* monoclinic NiCrSe4 (P2/m, no. 10): r2SCAN+rVV10 Cr NQCC (absolute value) 3.55 MHz, highest ν_NQR(Cr) 1.78 MHz
* monoclinic Nb8Sn2Ge (C2/m, no. 12): r2SCAN meta-GGA free-carrier plasma frequency 2.71 eV, v_F,rms 2.82 ×10⁵ m/s, interconnect figure of merit ρλ 19.9 ×10⁻¹⁶ Ω m², plasma frequency along the direction where it is lowest 2.07 eV, maximum plasma frequency 3.01 eV, resistivity × MFP along the best axis 16.4 ×10⁻¹⁶ Ω m²
* tetragonal NaCaOF (P4/mmm, no. 123): r2SCAN meta-GGA Ca–O nearest-neighbor distance 2.35 angstrom, Na–F nearest-neighbor distance 2.35 angstrom
* trigonal CsPbScI6 (P312, no. 149): r2SCAN+rVV10 EFG tensor eigenvalue V_zz for Sc -0.35 ×10²¹ V/m², EFG asymmetry parameter η at the Sc site 0.00, Sc NQCC (absolute value) 1.87 MHz, highest ν_NQR(Sc) 0.401 MHz, EFG tensor eigenvalue V_zz for I -19.7 ×10²¹ V/m², EFG asymmetry parameter η at the I site 0.47
* orthorhombic Y2MgS4 (Pnma, no. 62): r2SCAN meta-GGA bulk modulus B_0 66 GPa
* Y2Ir4AlSn3 (P-4m2): r2SCAN meta-GGA yttrium 4d occupation number per atom 1.9, occupied Y 4d band center relative to the Fermi level -2.59 eV, iridium 5d occupation number per atom 8.2, occupied Ir 5d band center relative to the Fermi level -2.68 eV, aluminum 3p occupation number per atom 2.1, occupied Al 3p band center relative to the Fermi level -3.71 eV
* tetragonal RaPbBr4 (P4/mmm, no. 123): r2SCAN+rVV10 electron effective mass in the ab plane 0.30 m_0, electron effective mass along [001] 1.1 m_0
* tetragonal LaIrIn5 (P4/mmm, no. 123): r2SCAN meta-GGA lanthanum 5d occupation number per atom 2.5, occupied La 5d band center relative to the Fermi level -2.42 eV, lanthanum 4f occupation number per atom 0.2, occupied La 4f band center relative to the Fermi level -1.26 eV, iridium 5d occupation number per atom 8.1, occupied Ir 5d band center relative to the Fermi level -2.60 eV
* orthorhombic BaPdPtGa3 (Cmcm, no. 63): r2SCAN meta-GGA average imaginary part of the interband relative permittivity (800–2500 nm) 32
* ZrTi2Rh2In3 (Amm2): r2SCAN meta-GGA density of states at the Fermi level 0.37 per eV per atom
* tetragonal LaAu4Al8Ge (I4/mmm, no. 139): r2SCAN meta-GGA interband part of Im ε(ω) at a photon energy of 0.5 eV 84, interband part of Im ε(ω) at a photon energy of 0.75 eV 44, interband part of Im ε(ω) at a photon energy of 1 eV 19, interband part of Im ε(ω) at a photon energy of 1.25 eV 13, interband part of Im ε(ω) at a photon energy of 1.5 eV 11, interband part of Im ε(ω) at a photon energy of 2 eV 13
* hexagonal HoAuGe (P6_3mc, no. 186): r2SCAN meta-GGA bulk modulus B_0 105 GPa
* orthorhombic CsRbAsP2 (Fmmm, no. 69): r2SCAN+rVV10 shifted to the HSE06 gap refractive index extrapolated to infinite wavelength 2.55, high-frequency dielectric constant ε_∞ 6.52, refractive index at 589 nm 2.97, Δn(λ → ∞) 0.709, Δn(589 nm) 2.266, optical absorption edge at 1 μm⁻¹ (direct transitions only) 1.59 eV
* cubic Y6Mg23Sn (Fm-3m, no. 225): r2SCAN meta-GGA interband part of Im ε(ω) at a photon energy of 0.5 eV 116, interband part of Im ε(ω) at a photon energy of 0.75 eV 75, interband part of Im ε(ω) at a photon energy of 1 eV 52, interband part of Im ε(ω) at a photon energy of 1.25 eV 38, interband part of Im ε(ω) at a photon energy of 1.5 eV 19, interband part of Im ε(ω) at a photon energy of 2 eV 22
* Ti2Pd2InSb (I-42d): r2SCAN meta-GGA indium 5p occupation number per atom 2.6, barycentre of the filled part of the In 5p band referenced to the valence band edge E_v -2.01 eV, antimony 5s occupation number per atom 1.6, barycentre of the filled part of the Sb 5s band referenced to the valence band edge E_v -10.03 eV, antimony 5p occupation number per atom 3.7, barycentre of the filled part of the Sb 5p band referenced to the valence band edge E_v -3.43 eV
* orthorhombic Ca3Au3Ga2 (Cmcm, no. 63): r2SCAN meta-GGA real part of the dielectric constant at a wavelength of 633 nm -8.2, imaginary part of the dielectric constant at a wavelength of 633 nm 16
* monoclinic ordered Mg0.5Cd0.5Te0.25Se0.75 (C2, no. 5): r2SCAN+rVV10 EFG tensor eigenvalue V_zz for Mg 0.46 ×10²¹ V/m², EFG asymmetry parameter η at the Mg site 0.20, Mg NQCC (absolute value) 2.20 MHz, highest ν_NQR(Mg) 0.656 MHz, EFG tensor eigenvalue V_zz for Cd -0.72 ×10²¹ V/m², EFG asymmetry parameter η at the Cd site 0.90
* tetragonal VRhZn (P4/nmm, no. 129): r2SCAN meta-GGA interband part of Im ε(ω) at a photon energy of 3 eV 26, interband part of Im ε(ω) at a photon energy of 5 eV 10
* tetragonal Sr2CoN2 (I4/mmm, no. 139): r2SCAN meta-GGA mean Co spin moment together with the spin it induces in its surroundings 3 μB
* Ba2CuGa3 (Pmm2): r2SCAN meta-GGA gallium 4p occupation number per atom 2.6, occupied Ga 4p band center relative to the Fermi level -1.90 eV
* Ca3Pd3Tl2Pb (Amm2): r2SCAN meta-GGA volume per atom 23.2 Å^3/atom
* orthorhombic LaTc4Ge2 (Cmmm, no. 65): r2SCAN meta-GGA optical reflectivity R at 450 nm 57 %, optical reflectivity R at 550 nm 54 %, optical reflectivity R at 633 nm 51 %, optical reflectivity R at 650 nm 51 %
* monoclinic La2GaSi2 (C2/m, no. 12): r2SCAN meta-GGA elastic constant C46 5.4 GPa
* monoclinic Tl2SrMgF6 (C2/m, no. 12): r2SCAN shifted to the HSE06 gap refractive index extrapolated to infinite wavelength 1.71, high-frequency dielectric constant ε_∞ 2.93, refractive index at 589 nm 1.74, Δn(λ → ∞) 0.006, Δn(589 nm) 0.007, Abbe no. 35
* trigonal LiVMoF6 (P-31c, no. 163): r2SCAN+U shifted to the HSE06 gap optical absorption edge at 1 μm⁻¹ (direct transitions only) 3.74 eV, calculated onset energy in excess of the band gap E_g 0.58 eV, optical absorption edge at 10 μm⁻¹ (direct transitions only) 3.83 eV, direct absorption coefficient at 589 nm 0.00 per μm, maximum theoretical PV efficiency for a 0.5-micrometer-thick absorber (direct absorption only) 0.4 %
* cubic SrAuAl (P2_13, no. 198): r2SCAN meta-GGA Au–Al nearest-neighbor distance 2.48 angstrom, Sr–Au nearest-neighbor distance 3.28 angstrom
* CuAg4Au4 (I4/mmm): r2SCAN meta-GGA EFG tensor eigenvalue V_zz for Cu 1.04 ×10²¹ V/m², EFG asymmetry parameter η at the Cu site 0.00, Cu NQCC (absolute value) 5.51 MHz, highest ν_NQR(Cu) 2.75 MHz, EFG tensor eigenvalue V_zz for Ag 2.05 ×10²¹ V/m², EFG asymmetry parameter η at the Ag site 0.51
* monoclinic Sc4Cu2In5 (P2/m, no. 10): r2SCAN meta-GGA free-carrier plasma frequency 3.89 eV, v_F,rms 4.92 ×10⁵ m/s, interconnect figure of merit ρλ 16.9 ×10⁻¹⁶ Ω m², plasma frequency along the direction where it is lowest 2.71 eV, maximum plasma frequency 5.15 eV, resistivity × MFP along the best axis 10.0 ×10⁻¹⁶ Ω m²
* tetragonal Cu2ZrSb2O4Se2 (I4/mmm, no. 139): r2SCAN meta-GGA average net Bader charge per Cu atom 0.37 e, average net Bader charge per Zr atom 2.69 e, average net Bader charge per Sb atom 1.76 e, average net Bader charge per O atom -1.33 e, average net Bader charge per Se atom -0.82 e
* orthorhombic Ba4NiZn3 (Pmm2, no. 25): r2SCAN meta-GGA free-carrier plasma frequency 2.76 eV, v_F,rms 3.56 ×10⁵ m/s, interconnect figure of merit ρλ 25.0 ×10⁻¹⁶ Ω m², plasma frequency along the direction where it is lowest 1.93 eV, maximum plasma frequency 3.55 eV, resistivity × MFP along the best axis 16.9 ×10⁻¹⁶ Ω m²
* monoclinic Na3LiZnFeO6 (C2, no. 5): r2SCAN+U conduction-band effective mass along b 19 m_0, electron effective mass at 12° from the normal to the ab plane 22 m_0
* orthorhombic Ba2GaGeTe5 (Cmc2_1, no. 36): r2SCAN+rVV10 volume per atom 34.0 Å^3/atom